Calculated properties

a photodiode's simulation (drift-diffusion, with HSE06's gap and AMSET on r2SCAN's bands) predicts that AuLaO₃ (Pbcm, No. 57) has a photodiode cut-off frequency of 0.59 GHz, a bandwidth-efficiency product of 0.59 GHz, a saturation photocurrent per unit area of 79.0 A/cm² and a QE at 266 nm of 100 %.